First-principles data

Formula; Space group; Functional; Result
CeAm2O6; P-3m1; r2SCAN; average volume per atom 13.1 Å3/atom
GaTi2S4; Fd-3m; r2SCAN; "electric field gradient (EFG) V_zz at gallium nuclei 0.55 ×10²¹ V/m²; asymmetry parameter of the electric field gradient at Ga 0.00; Ga NQCC (absolute value) 2.29 MHz; highest-frequency Ga NQR line 1.14 MHz; electric field gradient (EFG) V_zz at titanium nuclei -1.86 ×10²¹ V/m²; asymmetry parameter of the electric field gradient at Ti 0.26"